Calculated properties

* Mg monomer at a close-packed step on V(110): DFT-PBEsol nearest-neighbor V distance at the step foot 2.76 Å, Bader charge at the foot of the step 1.05 e, absolute Hirshfeld spin magnetic moment at the base of the step 0.00 μ_B